| Formula | System | Functional | Remark | F 1s core-level shift with respect to Mo-bound F in gaseous MoF$_6$ [eV] | F 1s CLS in the initial-state approximation, relative to F bonded to Mo in isolated MoF$_6$ molecules [eV] | Final-state effect on the F 1s core-electron binding energy shift from F bonded to Mo in gaseous MoF$_6$ [eV] |
|---|---|---|---|---|---|---|
| bare monoclinic HfO2(-111) | F atom (in F5Mo; bonded to Mo, and to Hf of the surface; one of 2 alike) of reacted MoF6 (split into F5Mo (on Hf and O) and F (on Hf)), coverage 0.76 per nm² | r2SCAN ΔSCF on r2SCAN+rVV10 geometries | not checked against measurements; other products may be lower | -2.48 | -1.36 | -1.12 |